We ran rMS-RPBEl on molybdenum on the silicon site (Mo(Si)) in A15 trivanadium silicide (Pm-3n) (1 in 8) and found that its average DOS within approximately ±0.4 eV of the Fermi level is 1.086 states/eV per atom.

We ran r²SCAN on manganese on the titanium site (Mn(Ti)) (site 1 of 3) in Ti3NbAl2N2 (P3m1) (1 in 12) and found that its average DOS within approximately ±0.4 eV of the Fermi level is 0.415 states/eV per atom, its spin polarization near the Fermi level is 1.66 % and its highest spin magnetic moment among all atomic sites is 3.458 Bohr magnetons.

When a neutral titanium vacancy defect (Vac(Ti)) in Ti2TaNbCo12 (P4/mmm) (32-atom cell) is calculated with PBEsol, the average DOS within approximately ±0.4 eV of the Fermi level is 1.220 states/eV per atom, the spin polarization near the Fermi level is -42.55 %, the total magnetic moment per cell is 20.14 Bohr magnetons and the highest spin magnetic moment among all atomic sites is 1.133 Bohr magnetons.

When Zr3TiV6Ir2 (R3m) is calculated with r²SCAN, the average DOS within approximately ±0.4 eV of the Fermi level is 0.747 states/eV per atom, the Hill-averaged shear modulus GH is 76.45 GPa, the VRH Young's modulus is 202.2 GPa, the E_mix (ref. Zr2V3Ir and Ti2V3Ir, both R-3m) is 6.529 meV per atom, the ν_VRH is 0.322 and the polycrystalline longitudinal sound velocity is 5.793 km/s.

We ran r²SCAN on lithium on the calcium site (Li(Ca)) in CaCu2O3 (Pmmn) (1 in 8) and found that its average DOS within approximately ±0.4 eV of the Fermi level is 0.255 states/eV per atom.

We ran PBEsol on arsenic on the copper site (As(Cu)) (site 2 of 2) in BaCu3O4 (Cmmm) (1 in 12) (remark: doubtful: the moment doesn't fit the electron count, so bands are partly filled on this k-mesh) and found that its average DOS within approximately ±0.4 eV of the Fermi level is 0.308 states/eV per atom, its spin polarization near the Fermi level is -2.06 %, its total magnetic moment per cell is 0.984 Bohr magnetons and its highest spin magnetic moment among all atomic sites is 0.357 Bohr magnetons.

We ran r²SCAN on nickel on the iron site (Ni(Fe)) in Fe3Al2Ge (P63/mmc) (1 in 18) and found that its average DOS within approximately ±0.4 eV of the Fermi level is 0.492 states/eV per atom, its spin polarization near the Fermi level is -19.02 %, its total magnetic moment per cell is 32.21 Bohr magnetons and its highest spin magnetic moment among all atomic sites is 2.215 Bohr magnetons.

We ran AM05 on a neutral Ta vacancy in TaGe2 (P3212) (27-atom cell) and found that its average DOS within approximately ±0.4 eV of the Fermi level is 0.337 states/eV per atom.

We ran r²SCAN+rVV10 on Pt5SSe4Te5 (P3m1) and found that its average DOS within approximately ±0.4 eV of the Fermi level is 0.350 states/eV per atom.

We ran r²SCAN on Au4Ga3Sb3 (P3m1) and found that its average DOS within approximately ±0.4 eV of the Fermi level is 0.336 states/eV per atom.

We ran HSE12s on a neutral gold vacancy defect (Vac(Au)) in Sr2Au (Pnnm) (24-atom cell) and found that its average DOS within approximately ±0.4 eV of the Fermi level is 0.640 states/eV per atom.

When TaW2 (P21/m) is calculated with N12, the average DOS within approximately ±0.4 eV of the Fermi level is 0.473 states/eV per atom.

We ran SCAN+rVV10 on PdFePt5 (Cm) and found that its average DOS within approximately ±0.4 eV of the Fermi level is 0.973 states/eV per atom, its spin polarization near the Fermi level is -14.02 % and its highest spin magnetic moment among all atomic sites is 3.397 Bohr magnetons.

We ran r²SCAN on magnesium on the vanadium site (Mg(V)) in VNbO4 (Pbcn) (1 in 8) and found that its average DOS within approximately ±0.4 eV of the Fermi level is 0.190 states/eV per atom, its spin polarization near the Fermi level is 98.55 %, its total magnetic moment per cell is 13 Bohr magnetons and its highest spin magnetic moment among all atomic sites is 1.521 Bohr magnetons.

When bromine on the tellurium site (Br(Te)) in Pd6SnTe2 (P31m) (1 in 12) is calculated with PBEsol, the average DOS within approximately ±0.4 eV of the Fermi level is 0.436 states/eV per atom.

We ran PBEsol on In substituting for Ag in SrAu2Ag2 (I4/mmm) (1 in 10) and found that its average DOS within approximately ±0.4 eV of the Fermi level is 0.376 states/eV per atom.